Within SevenNet-l3i5+D3(BJ) (machine-learned potential), a M'-type YTaO4(010) slab (16.6 Å thick layer) is found to have a surface formation energy of 0.92 J m⁻².

Within PW91, Nb6AlGa (space group Pm-3) is found to have an average volume per atom of 17.4 Å^3/atom.

Within PET-OMat-S+D3(BJ) (machine-learned potential), Zr3SiGe2N8 (space group C2) is found to have a highest Gamma-point phonon wavenumber of the calculated cell of 833.3 cm-1.

MgSiO3 (space group C2/m) was studied in revPBE (remark: doubtful: it includes the strain energy of another functional's geometry), where its ΔHf equals -2.56 eV per atom. When MgSiO3 (enstatite, Pbca) is measured, the formation enthalpy is -1550 kJ/mol (298 K).

L10 FeNi (space group P4/mmm) was studied in PBEsol, where its ρ equals 8.840 g/cm3, its mean nearest-neighbour distance equals 2.467 Å, its average distance from Ni to its 12 nearest neighbors equals 2.478 Å and its average distance from Fe to its 12 nearest neighbors equals 2.478 Å. As measured, FeNi (tetrataenite, P4/mmm) has a density of 8.275 g/cm³ (calculated from cell).

Within PBEsol, a CdZnPF(11-20) slab (space group P-6m2) (8.1 Å thick layer) is found to have a CBM depth below vacuum of 4.14 eV.

A neutral germanium antisite on the rhodium site in RhGe (space group Pnma) (32 atoms per supercell) was studied in r²SCAN, where its mean density of states in a window of roughly ±0.4 eV centred on EF equals 0.312 states/eV per atom.

A 2D slab of BiSb3Te6 (space group Pm) (layer count 2) was studied in PBE+D3(BJ), where its cleavage energy equals 0.45 J m⁻².